Task: estimate the r2SCAN+D3(BJ) result for Ga4In2Te3Se3 (space group No. 8).
Answer: electron effective mass m* 0.21 m_e